First-principles data

We ran transition-state theory with Eckart tunneling on r2SCAN-D4//ωB97X-D3(BJ) on the gas-phase reaction CoCp2 + SiCl(OSiH3)3 → CoCpCl + Si(OSiH3)3(cyclo[CHCHCHCHCH]) (second reactant: a molecular model of a chloride; surface modeled: silica) (remark: not checked against measurements; needs a change of spin, so may be far slower; another path, which needs no crossing of spins, may set the rate) and found that its log10 of the rate constant in cm³ molecule⁻¹ s⁻¹ (100 °C, quartet path, high-pressure limit) is -39.6, its log10 of the rate constant in cm³ molecule⁻¹ s⁻¹ (200 °C, quartet path, high-pressure limit) is -34.7, its log10 of the rate constant in cm³ molecule⁻¹ s⁻¹ (300 °C, quartet path, high-pressure limit) is -31.4 and its log10 of the rate constant in cm³ molecule⁻¹ s⁻¹ (400 °C, quartet path, high-pressure limit) is -29.0.
We ran transition-state theory with Eckart tunneling on CCSD(T)//ωB97X-D3(BJ) on the gas-phase formation of WH4Cl and SiH3Cl from WH3Cl2 and SiH4 via ligand exchange (remark: not checked against measurements; strong spin-orbit coupling is left out; its basis overbinds saddles with such heavy atoms, so the barrier is probably too low) and found that its log10 of the rate constant in cm³ molecule⁻¹ s⁻¹ (100 °C, high-pressure limit) is -23.4, its log10 of the rate constant in cm³ molecule⁻¹ s⁻¹ (200 °C, high-pressure limit) is -21.3, its log10 of the rate constant in cm³ molecule⁻¹ s⁻¹ (300 °C, high-pressure limit) is -19.8 and its log10 of the rate constant in cm³ molecule⁻¹ s⁻¹ (400 °C, high-pressure limit) is -18.8.
We ran transition-state theory with Eckart tunneling on ωB97M-V//ωB97X-D3(BJ) on the gas-phase protolysis MnCp2 + HCl → MnCpCl + CpH (remark: this method missed its lab check on rates; a ground state's spin is unsure; a lower saddle may exist) and found that its log10 of the rate constant in cm³ molecule⁻¹ s⁻¹ (100 °C, high-pressure limit) is -14.8, its log10 of the rate constant in cm³ molecule⁻¹ s⁻¹ (200 °C, high-pressure limit) is -14.4, its log10 of the rate constant in cm³ molecule⁻¹ s⁻¹ (300 °C, high-pressure limit) is -14.1 and its log10 of the rate constant in cm³ molecule⁻¹ s⁻¹ (400 °C, high-pressure limit) is -13.9.
We ran transition-state theory with Eckart tunneling on ωB97M-V//ωB97X-D3(BJ) on the gas-phase formation of WH4Cl and AlH2Cl from WH3Cl2 and AlH3 via ligand exchange (remark: not checked against measurements; in ωB97M-V at 300 °C it's limited by collisions, so only an upper bound; one step's saddle wasn't found in DFT; part of the path wasn't followed, so the barrier may be higher; overstated, as the saddle lies below the reactants; the pair may be trapped as a complex; strong spin-orbit coupling is left out) and found that its log10 of the rate constant in cm³ molecule⁻¹ s⁻¹ (100 °C, high-pressure limit) is -9.4, its log10 of the rate constant in cm³ molecule⁻¹ s⁻¹ (200 °C, high-pressure limit) is -9.3, its log10 of the rate constant in cm³ molecule⁻¹ s⁻¹ (300 °C, high-pressure limit) is -9.3 and its log10 of the rate constant in cm³ molecule⁻¹ s⁻¹ (400 °C, high-pressure limit) is -9.2.
When the protonolysis reaction Ga(CH3)3(g) + CH3CH2OH(g) → Ga(CH3CH2O)(CH3)2(g) + CH4(g) is calculated with transition-state theory with Eckart tunneling on r2SCAN-D4//ωB97X-D3(BJ) (remark: the same calculation in ωB97M-V missed its lab check on rates), the log10 of the rate constant in cm³ molecule⁻¹ s⁻¹ (100 °C, high-pressure limit) is -16.4, the log10 of the rate constant in cm³ molecule⁻¹ s⁻¹ (200 °C, high-pressure limit) is -16.0, the log10 of the rate constant in cm³ molecule⁻¹ s⁻¹ (300 °C, high-pressure limit) is -15.7 and the log10 of the rate constant in cm³ molecule⁻¹ s⁻¹ (400 °C, high-pressure limit) is -15.5.
We ran transition-state theory with Eckart tunneling on r2SCAN-D4//ωB97X-D3(BJ) on the gas-phase protolysis Rh(C2H4)2Cp + CH3SH → Rh(C2H4)2(CH3S) + CpH (remark: the same calculation in ωB97M-V missed its lab check on rates; part of the path wasn't followed, so the barrier may be higher) and found that its log10 of the rate constant in cm³ molecule⁻¹ s⁻¹ (100 °C, high-pressure limit) is -25.9, its log10 of the rate constant in cm³ molecule⁻¹ s⁻¹ (200 °C, high-pressure limit) is -23.5, its log10 of the rate constant in cm³ molecule⁻¹ s⁻¹ (300 °C, high-pressure limit) is -21.9 and its log10 of the rate constant in cm³ molecule⁻¹ s⁻¹ (400 °C, high-pressure limit) is -20.8.
We ran transition-state theory with Eckart tunneling on PBE0-D3(BJ)//ωB97X-D3(BJ) on the gas-phase oxidative addition Rh(CH2CHCH2)(CO)2 + PH3 → RhH(CH2CHCH2)(PH2)(CO)2 (remark: the same calculation in ωB97M-V missed its lab check on rates; part of the path wasn't followed, so the barrier may be higher; may be far slower at low pressure) and found that its log10 of the rate constant in cm³ molecule⁻¹ s⁻¹ (100 °C, high-pressure limit) is -18.9, its log10 of the rate constant in cm³ molecule⁻¹ s⁻¹ (200 °C, high-pressure limit) is -17.8, its log10 of the rate constant in cm³ molecule⁻¹ s⁻¹ (300 °C, high-pressure limit) is -17.0 and its log10 of the rate constant in cm³ molecule⁻¹ s⁻¹ (400 °C, high-pressure limit) is -16.5.
We ran transition-state theory with Eckart tunneling on PW6B95-D3(BJ)//ωB97X-D3(BJ) on the gas-phase ligand exchange CoCp2 + Al(CH3)3 → Co(CH3)Cp + Al(CH3)2Cp (remark: not checked against measurements; in ωB97M-V at 300 °C it's limited by the products' separation, so only an upper bound; needs a change of spin, so may be far slower; another path, which needs no crossing of spins, may set the rate) and found that its log10 of the rate constant in cm³ molecule⁻¹ s⁻¹ (100 °C, quartet path, high-pressure limit) is -21.7, its log10 of the rate constant in cm³ molecule⁻¹ s⁻¹ (200 °C, quartet path, high-pressure limit) is -18.7, its log10 of the rate constant in cm³ molecule⁻¹ s⁻¹ (300 °C, quartet path, high-pressure limit) is -16.8 and its log10 of the rate constant in cm³ molecule⁻¹ s⁻¹ (400 °C, quartet path, high-pressure limit) is -16.0.
When the protonolysis reaction SiH2ClOH(g) + H2O(g) → SiH2(OH)2(g) + HCl(g) is calculated with transition-state theory with Eckart tunneling on ωB97M-V//ωB97X-D3(BJ) (remark: this method missed its lab check on rates), the log10 of the rate constant in cm³ molecule⁻¹ s⁻¹ (100 °C, high-pressure limit) is -23.4, the log10 of the rate constant in cm³ molecule⁻¹ s⁻¹ (200 °C, high-pressure limit) is -21.4, the log10 of the rate constant in cm³ molecule⁻¹ s⁻¹ (300 °C, high-pressure limit) is -20.1 and the log10 of the rate constant in cm³ molecule⁻¹ s⁻¹ (400 °C, high-pressure limit) is -19.2.
We ran transition-state theory with Eckart tunneling on CCSD(T)//ωB97X-D3(BJ) on the gas-phase ligand exchange AlH(CH3)2 + SiH(CH3)3 → AlH2(CH3) + Si(CH3)4 (remark: not checked against measurements) and found that its log10 of the rate constant in cm³ molecule⁻¹ s⁻¹ (100 °C, high-pressure limit) is -28.8, its log10 of the rate constant in cm³ molecule⁻¹ s⁻¹ (200 °C, high-pressure limit) is -25.9, its log10 of the rate constant in cm³ molecule⁻¹ s⁻¹ (300 °C, high-pressure limit) is -24.0 and its log10 of the rate constant in cm³ molecule⁻¹ s⁻¹ (400 °C, high-pressure limit) is -22.6.
When the gas-phase formation of WBr4Cl and SiBrCl3 from WBr5 and SiCl4 via ligand exchange is calculated with transition-state theory with Eckart tunneling on ωB97M-V//ωB97X-D3(BJ) (remark: not checked against measurements; strong spin-orbit coupling is left out), the log10 of the rate constant in cm³ molecule⁻¹ s⁻¹ (100 °C, high-pressure limit) is -28.9, the log10 of the rate constant in cm³ molecule⁻¹ s⁻¹ (200 °C, high-pressure limit) is -26.1, the log10 of the rate constant in cm³ molecule⁻¹ s⁻¹ (300 °C, high-pressure limit) is -24.3 and the log10 of the rate constant in cm³ molecule⁻¹ s⁻¹ (400 °C, high-pressure limit) is -23.0.
When the gas-phase ligand exchange SiCl(CH2CH3)2(CH3) + Zn(C2H5)2 → SiCl(CH2CH3)3 + Zn(C2H5)(CH3) is calculated with transition-state theory with Eckart tunneling on PW6B95-D3(BJ)//ωB97X-D3(BJ) (remark: not checked against measurements; a lower saddle may exist), the log10 of the rate constant in cm³ molecule⁻¹ s⁻¹ (100 °C, high-pressure limit) is -40.9, the log10 of the rate constant in cm³ molecule⁻¹ s⁻¹ (200 °C, high-pressure limit) is -35.9, the log10 of the rate constant in cm³ molecule⁻¹ s⁻¹ (300 °C, high-pressure limit) is -32.6 and the log10 of the rate constant in cm³ molecule⁻¹ s⁻¹ (400 °C, high-pressure limit) is -30.3.
We ran transition-state theory with Eckart tunneling on r2SCAN-D4//ωB97X-D3(BJ) on the Cu + SiCl3I product channel of the gas-phase CuI + SiCl3 reaction (remark: not checked against measurements; overstated, as the saddle lies below the reactants) and found that its log10 of the rate constant in cm³ molecule⁻¹ s⁻¹ (100 °C, high-pressure limit) is -9.9, its log10 of the rate constant in cm³ molecule⁻¹ s⁻¹ (200 °C, high-pressure limit) is -10.2, its log10 of the rate constant in cm³ molecule⁻¹ s⁻¹ (300 °C, high-pressure limit) is -10.6 and its log10 of the rate constant in cm³ molecule⁻¹ s⁻¹ (400 °C, high-pressure limit) is -10.9.
When the protonolysis reaction MoO2F2(g) + H2O2(g) → MoO2(OOH)F(g) + HF(g) is calculated with transition-state theory with Eckart tunneling on CCSD(T)//ωB97X-D3(BJ) (remark: the same calculation in ωB97M-V missed its lab check on rates; its basis overbinds saddles with such heavy atoms, so the barrier is probably too low), the log10 of the rate constant in cm³ molecule⁻¹ s⁻¹ (100 °C, high-pressure limit) is -17.2, the log10 of the rate constant in cm³ molecule⁻¹ s⁻¹ (200 °C, high-pressure limit) is -16.6, the log10 of the rate constant in cm³ molecule⁻¹ s⁻¹ (300 °C, high-pressure limit) is -16.2 and the log10 of the rate constant in cm³ molecule⁻¹ s⁻¹ (400 °C, high-pressure limit) is -15.9.
When the gas-phase protolysis Ru(MeCp)2 + CH3OH → Ru(CH3O)(MeCp) + MeCpH (MeCpH: 1-methylcyclopentadiene) is calculated with transition-state theory with Eckart tunneling on ωB97M-V//ωB97X-D3(BJ) (remark: this method missed its lab check on rates), the log10 of the rate constant in cm³ molecule⁻¹ s⁻¹ (100 °C, high-pressure limit) is -43.2, the log10 of the rate constant in cm³ molecule⁻¹ s⁻¹ (200 °C, high-pressure limit) is -36.5, the log10 of the rate constant in cm³ molecule⁻¹ s⁻¹ (300 °C, high-pressure limit) is -32.5 and the log10 of the rate constant in cm³ molecule⁻¹ s⁻¹ (400 °C, high-pressure limit) is -29.7.
When the protonolysis reaction GaH2(CH3)(g) + H2(g) → GaH3(g) + CH4(g) is calculated with transition-state theory with Eckart tunneling on PBE0-D3(BJ)//ωB97X-D3(BJ) (remark: the same calculation in ωB97M-V missed its lab check on rates), the log10 of the rate constant in cm³ molecule⁻¹ s⁻¹ (100 °C, high-pressure limit) is -27.9, the log10 of the rate constant in cm³ molecule⁻¹ s⁻¹ (200 °C, high-pressure limit) is -24.8, the log10 of the rate constant in cm³ molecule⁻¹ s⁻¹ (300 °C, high-pressure limit) is -22.6 and the log10 of the rate constant in cm³ molecule⁻¹ s⁻¹ (400 °C, high-pressure limit) is -21.1.
We ran transition-state theory with Eckart tunneling on PBE0-D3(BJ)//ωB97X-D3(BJ) on the gas-phase oxidative addition Rh(acac)(cod) + CH4 → RhH(acac)(CH3)(cod) (acac: acetylacetonate, cod: 1,5-cyclooctadiene) (remark: the same calculation in ωB97M-V missed its lab check on rates; may be far slower at low pressure) and found that its log10 of the rate constant in cm³ molecule⁻¹ s⁻¹ (100 °C, high-pressure limit) is -35.0, its log10 of the rate constant in cm³ molecule⁻¹ s⁻¹ (200 °C, high-pressure limit) is -30.3, its log10 of the rate constant in cm³ molecule⁻¹ s⁻¹ (300 °C, high-pressure limit) is -27.2 and its log10 of the rate constant in cm³ molecule⁻¹ s⁻¹ (400 °C, high-pressure limit) is -25.0.
We ran transition-state theory with Eckart tunneling on r2SCAN-D4//ωB97X-D3(BJ) on the gas-phase insertion SiHCl3 + SiHCl → SiHCl2SiHCl2 (remark: the same calculation in ωB97M-V missed its lab check on rates; may be far slower at low pressure) and found that its log10 of the rate constant in cm³ molecule⁻¹ s⁻¹ (100 °C, high-pressure limit) is -13.0, its log10 of the rate constant in cm³ molecule⁻¹ s⁻¹ (200 °C, high-pressure limit) is -13.3, its log10 of the rate constant in cm³ molecule⁻¹ s⁻¹ (300 °C, high-pressure limit) is -13.5 and its log10 of the rate constant in cm³ molecule⁻¹ s⁻¹ (400 °C, high-pressure limit) is -13.6.
When gas-phase N2H4 activation by NiCl2 through oxidative addition to yield Ni(NH2)2Cl2 is calculated with transition-state theory with Eckart tunneling on r2SCAN-D4//ωB97X-D3(BJ) (remark: the same calculation in ωB97M-V missed its lab check on rates; spin-contaminated; needs a change of spin, so may be far slower; may be far slower at low pressure; the pair may be trapped as a complex), the log10 of the rate constant in cm³ molecule⁻¹ s⁻¹ (100 °C, triplet path, high-pressure limit) is -19.0, the log10 of the rate constant in cm³ molecule⁻¹ s⁻¹ (200 °C, triplet path, high-pressure limit) is -17.5, the log10 of the rate constant in cm³ molecule⁻¹ s⁻¹ (300 °C, triplet path, high-pressure limit) is -16.6 and the log10 of the rate constant in cm³ molecule⁻¹ s⁻¹ (400 °C, triplet path, high-pressure limit) is -15.8.
When the reaction in which gaseous Ir(acac)(CO)2 and GeH4 swap ligands to produce gaseous IrH(CO)2 and GeH3OC(CH3)(CHC(CH3)(O)) (acac: acetylacetonate) is calculated with transition-state theory with Eckart tunneling on r2SCAN-D4//ωB97X-D3(BJ) (remark: not checked against measurements), the log10 of the rate constant in cm³ molecule⁻¹ s⁻¹ (100 °C, high-pressure limit) is -36.5, the log10 of the rate constant in cm³ molecule⁻¹ s⁻¹ (200 °C, high-pressure limit) is -30.0, the log10 of the rate constant in cm³ molecule⁻¹ s⁻¹ (300 °C, high-pressure limit) is -26.2 and the log10 of the rate constant in cm³ molecule⁻¹ s⁻¹ (400 °C, high-pressure limit) is -24.1.
When the gas-phase reaction MoO2Cl2 + CH3C(O)OH → MoO2(CH3C(O)O)Cl + HCl is calculated with transition-state theory with Eckart tunneling on PW6B95-D3(BJ)//ωB97X-D3(BJ) (remark: the same calculation in ωB97M-V missed its lab check on rates), the log10 of the rate constant in cm³ molecule⁻¹ s⁻¹ (100 °C, high-pressure limit) is -18.4, the log10 of the rate constant in cm³ molecule⁻¹ s⁻¹ (200 °C, high-pressure limit) is -17.7, the log10 of the rate constant in cm³ molecule⁻¹ s⁻¹ (300 °C, high-pressure limit) is -17.2 and the log10 of the rate constant in cm³ molecule⁻¹ s⁻¹ (400 °C, high-pressure limit) is -16.8.
We ran transition-state theory with Eckart tunneling on PBE0-D3(BJ)//ωB97X-D3(BJ) on the protonolysis reaction TaHI4(g) + H2(g) → TaH2I3(g) + HI(g) (remark: the same calculation in ωB97M-V missed its lab check on rates) and found that its log10 of the rate constant in cm³ molecule⁻¹ s⁻¹ (100 °C, high-pressure limit) is -28.8, its log10 of the rate constant in cm³ molecule⁻¹ s⁻¹ (200 °C, high-pressure limit) is -25.1, its log10 of the rate constant in cm³ molecule⁻¹ s⁻¹ (300 °C, high-pressure limit) is -22.7 and its log10 of the rate constant in cm³ molecule⁻¹ s⁻¹ (400 °C, high-pressure limit) is -21.0.
We ran transition-state theory with Eckart tunneling on PW6B95-D3(BJ)//ωB97X-D3(BJ) on the gas-phase reaction Ru(acac)2(CO)2 + C6H5OH → Ru(OC6H5)(acac)(CO)2 + Hacac (second reactant: a molecular model of a phenolic hydroxyl; surface modeled: an oxidised carbon mask, or a resist; Hacac: acetylacetone (enol), acac: acetylacetonate) (remark: not checked against measurements; in ωB97M-V at 300 °C it's limited by the products' separation, so only an upper bound; the new group bends back onto the metal, which a surface may not allow) and found that its log10 of the rate constant in cm³ molecule⁻¹ s⁻¹ (100 °C, high-pressure limit) is -24.1, its log10 of the rate constant in cm³ molecule⁻¹ s⁻¹ (200 °C, high-pressure limit) is -20.9, its log10 of the rate constant in cm³ molecule⁻¹ s⁻¹ (300 °C, high-pressure limit) is -18.8 and its log10 of the rate constant in cm³ molecule⁻¹ s⁻¹ (400 °C, high-pressure limit) is -17.6.
When the gas-phase abstraction by CH3 from the iridium dicarbonyl Ir(EtCp)(CO)2, yielding Ir(cyclo[C(CH2CH2)CHCHCHCH])(CO)2 and CH4 is calculated with transition-state theory with Eckart tunneling on PBE0-D3(BJ)//ωB97X-D3(BJ) (remark: not checked against measurements), the log10 of the rate constant in cm³ molecule⁻¹ s⁻¹ (100 °C, high-pressure limit) is -18.4, the log10 of the rate constant in cm³ molecule⁻¹ s⁻¹ (200 °C, high-pressure limit) is -17.6, the log10 of the rate constant in cm³ molecule⁻¹ s⁻¹ (300 °C, high-pressure limit) is -16.9 and the log10 of the rate constant in cm³ molecule⁻¹ s⁻¹ (400 °C, high-pressure limit) is -16.4.
When the protonolysis reaction HfCl3I(g) + HI(g) → HfCl2I2(g) + HCl(g) is calculated with transition-state theory with Eckart tunneling on r2SCAN-D4//ωB97X-D3(BJ) (remark: the same calculation in ωB97M-V missed its lab check on rates), the log10 of the rate constant in cm³ molecule⁻¹ s⁻¹ (100 °C, high-pressure limit) is -17.0, the log10 of the rate constant in cm³ molecule⁻¹ s⁻¹ (200 °C, high-pressure limit) is -16.2, the log10 of the rate constant in cm³ molecule⁻¹ s⁻¹ (300 °C, high-pressure limit) is -15.6 and the log10 of the rate constant in cm³ molecule⁻¹ s⁻¹ (400 °C, high-pressure limit) is -15.1.
When the protonolysis reaction SiBr4(g) + PH3(g) → PH2SiBr3(g) + HBr(g) is calculated with transition-state theory with Eckart tunneling on r2SCAN-D4//ωB97X-D3(BJ) (remark: the same calculation in ωB97M-V missed its lab check on rates), the log10 of the rate constant in cm³ molecule⁻¹ s⁻¹ (100 °C, high-pressure limit) is -31.0, the log10 of the rate constant in cm³ molecule⁻¹ s⁻¹ (200 °C, high-pressure limit) is -27.2, the log10 of the rate constant in cm³ molecule⁻¹ s⁻¹ (300 °C, high-pressure limit) is -24.8 and the log10 of the rate constant in cm³ molecule⁻¹ s⁻¹ (400 °C, high-pressure limit) is -23.0.
We ran transition-state theory with Eckart tunneling on PW6B95-D3(BJ)//ωB97X-D3(BJ) on the gas-phase silylation SiH3N(CH3)2 + Si2Cl6 → SiH3SiCl3 + SiCl3N(CH3)2 (remark: not checked against measurements) and found that its log10 of the rate constant in cm³ molecule⁻¹ s⁻¹ (100 °C, high-pressure limit) is -31.9, its log10 of the rate constant in cm³ molecule⁻¹ s⁻¹ (200 °C, high-pressure limit) is -28.7, its log10 of the rate constant in cm³ molecule⁻¹ s⁻¹ (300 °C, high-pressure limit) is -26.5 and its log10 of the rate constant in cm³ molecule⁻¹ s⁻¹ (400 °C, high-pressure limit) is -25.0.
We ran transition-state theory with Eckart tunneling on ωB97M-V//ωB97X-D3(BJ) on the gas-phase protolysis Ni(EtCp)2 + HI → Ni(EtCp)I + EtCpH (EtCpH: 1-ethylcyclopentadiene) (remark: this method missed its lab check on rates) and found that its log10 of the rate constant in cm³ molecule⁻¹ s⁻¹ (100 °C, high-pressure limit) is -21.9, its log10 of the rate constant in cm³ molecule⁻¹ s⁻¹ (200 °C, high-pressure limit) is -20.3, its log10 of the rate constant in cm³ molecule⁻¹ s⁻¹ (300 °C, high-pressure limit) is -19.2 and its log10 of the rate constant in cm³ molecule⁻¹ s⁻¹ (400 °C, high-pressure limit) is -18.4.
When the gas-phase ligand exchange Pt(CH2CHCH2)2 + Si2H6 → PtH(CH2CHCH2) + CH2CHCH2SiH2SiH3 is calculated with transition-state theory with Eckart tunneling on ωB97M-V//ωB97X-D3(BJ) (remark: not checked against measurements; a lower saddle may exist), the log10 of the rate constant in cm³ molecule⁻¹ s⁻¹ (100 °C, high-pressure limit) is -22.1, the log10 of the rate constant in cm³ molecule⁻¹ s⁻¹ (200 °C, high-pressure limit) is -20.3, the log10 of the rate constant in cm³ molecule⁻¹ s⁻¹ (300 °C, high-pressure limit) is -19.2 and the log10 of the rate constant in cm³ molecule⁻¹ s⁻¹ (400 °C, high-pressure limit) is -18.5.
We ran transition-state theory with Eckart tunneling on PW6B95-D3(BJ)//ωB97X-D3(BJ) on the abstraction (EtCp)Rh(CO)2 + NH2 → Rh(cyclo[C(CHCH3)CHCHCHCH])(CO)2 + NH3 in the gas phase (remark: not checked against measurements) and found that its log10 of the rate constant in cm³ molecule⁻¹ s⁻¹ (100 °C, high-pressure limit) is -14.5, its log10 of the rate constant in cm³ molecule⁻¹ s⁻¹ (200 °C, high-pressure limit) is -14.2, its log10 of the rate constant in cm³ molecule⁻¹ s⁻¹ (300 °C, high-pressure limit) is -13.9 and its log10 of the rate constant in cm³ molecule⁻¹ s⁻¹ (400 °C, high-pressure limit) is -13.7.
When the gas-phase formation of HfClI3 and BCl2I from HfI4 and BCl3 via ligand exchange is calculated with transition-state theory with Eckart tunneling on ωB97M-V//ωB97X-D3(BJ) (remark: not checked against measurements), the log10 of the rate constant in cm³ molecule⁻¹ s⁻¹ (100 °C, high-pressure limit) is -18.2, the log10 of the rate constant in cm³ molecule⁻¹ s⁻¹ (200 °C, high-pressure limit) is -17.4, the log10 of the rate constant in cm³ molecule⁻¹ s⁻¹ (300 °C, high-pressure limit) is -16.8 and the log10 of the rate constant in cm³ molecule⁻¹ s⁻¹ (400 °C, high-pressure limit) is -16.4.
We ran transition-state theory with Eckart tunneling on r2SCAN-D4//ωB97X-D3(BJ) on the insertion channel of the gas-phase GeH2 + WO2Cl2 reaction leading to WO2(GeH2Cl)Cl (remark: the same calculation in ωB97M-V missed its lab check on rates; in ωB97M-V at 300 °C it's limited by collisions, so only an upper bound; overstated, as the saddle lies below the reactants; may be far slower at low pressure) and found that its log10 of the rate constant in cm³ molecule⁻¹ s⁻¹ (100 °C, high-pressure limit) is -9.5, its log10 of the rate constant in cm³ molecule⁻¹ s⁻¹ (200 °C, high-pressure limit) is -9.5, its log10 of the rate constant in cm³ molecule⁻¹ s⁻¹ (300 °C, high-pressure limit) is -9.4 and its log10 of the rate constant in cm³ molecule⁻¹ s⁻¹ (400 °C, high-pressure limit) is -9.4.